DFT results

Compound; Symmetry; System; Method; Mean distance to the nearest neighbour [Å]; Distance between the film's outermost nuclei [Å]; Shortest distance between two atoms [Å]
CdMg2Se2Te; #36; (100)-oriented surface, 19.6 Å thick layer; HSE06; 2.598; 17.95; 2.481
BiCa; #194; (10-10)-oriented surface, 12.6 Å thick layer; r2SCAN; 3.220; 10.53; 3.148
Cs2KCrBr6; Fm-3m; (110) surface, 7.9 Å film; HSE06; 2.809; 6.976; 2.465
AuKS3; #15; (001)-oriented surface, 6.9 Å thick layer; HSE06; 2.346; 5.994; 2.071
CaCs2ClI3; #71; (010)-oriented surface, 15.1 Å thick layer; HSE06; 3.224; 12.79; 2.706
TlLiKSb; #160; (11-20)-oriented surface, 9.4 Å thick layer; HSE06; 2.971; 7.538; 2.649
Bi2Zn2Ca; #164; (10-11)-oriented surface, 3.5 Å thick layer; r2SCAN; 2.857; 1.553; 2.736
ordered MnAs0.5Sb0.5; #187; (11-20)-oriented surface, 7.5 Å thick layer; r2SCAN; 2.576; 6.486; 2.516